When S_O in monoclinic HfO2 (on the O site with 3 Hf neighbours at a mean 2.08 Å, net spin 1 μB at charge +1 and 0 μB at charge 0) is calculated with HSE06 (remark: it has rearranged away from the named sites; one charge is never the lowest (negative U); such energies were too low in their lab check), the vertical emission energy for radiative electron capture at charge state +1 is 2.73 eV and the vertical photoionization energy for electron emission from charge state 0 is 5.22 eV.